DFT results

According to harmonic transition-state theory on optB88-vdW//rev-vdW-DF2, the reaction Ni(PF3)4* → Ni(PF3)3* + PF3* on the Ni/Si termination of NiSi(111) precovered by I at 3.9 per nm² (1.54 nm² cell) (remark: the same calculation in rev-vdW-DF2 missed its lab check on clean surfaces' barriers; may be too fast, as any rise to the separated fragments isn't counted) has a lg(k_fwd/s⁻¹) at 200 °C of 3.5, a lg(k_fwd/s⁻¹) at 300 °C of 5.4, a lg(k_fwd/s⁻¹) at 400 °C of 6.7 and a log10 of the probability of reaction per impinging gas molecule at 300 °C, provided the layer does not block it of -5.1.

According to harmonic transition-state theory on optB88-vdW//rev-vdW-DF2, the loss of one H atom from adsorbed CH3CH2OH to the Ru(0001) surface, leaving CH3CH2O* and H*, at a CH2CHCHCH2 precoverage of 2.0 per nm² (1.02 nm² cell) (remark: the same calculation in rev-vdW-DF2 missed its lab check on clean surfaces' barriers) has a lg(k_fwd/s⁻¹) at 200 °C of 8.8, a lg(k_fwd/s⁻¹) at 300 °C of 9.5, a lg(k_fwd/s⁻¹) at 400 °C of 10.0 and a log10 kb (s⁻¹ per site, unit coverages) at 300 °C of 3.0.

At the harmonic transition-state theory on RPBE//rev-vdW-DF2 level, the reaction Rh(cod)(Cp)* → Rh(cod)* + (Cp)* on Rh(211) precovered with 11.2 H per nm² (1.78 nm² cell, cod: 1,5-cyclooctadiene) (remark: an adsorbate's ring lies on the surface, and has nearly left its metal; the barrier may be too high, as the path starts above the reactants' lowest state; may be too fast, as any rise to the separated fragments isn't counted; the reactant is unbound in this method, so this means little) shows a lg(k_fwd/s⁻¹) at 200 °C of -0.8, a lg(k_fwd/s⁻¹) at 300 °C of 1.5 and a lg(k_fwd/s⁻¹) at 400 °C of 3.1.

According to harmonic transition-state theory on rev-vdW-DF2, the elementary step Ta(CH3)3Cl2* → Ta(CH3)3Cl* + Cl* on the Cl-precovered (7.2 per nm²) Al-terminated Al3Ta(110) surface (1.4 nm² cell) (remark: this method missed its lab check on clean surfaces' barriers; the surface itself rearranges; the layer rearranges into a lower form than its reference; the layer has a lower arrangement that the search missed; the barrier may be far too high, as the path may not begin at the reactant's lowest pose; counts from the reactant's rearranged layer; may include a further rebuilding of the surface; only an estimate, as no saddle converged; may be too fast, as any rise to the separated fragments isn't counted) has a lg(k_fwd/s⁻¹) at 200 °C of -4.2, a lg(k_fwd/s⁻¹) at 300 °C of -1.0 and a lg(k_fwd/s⁻¹) at 400 °C of 1.2.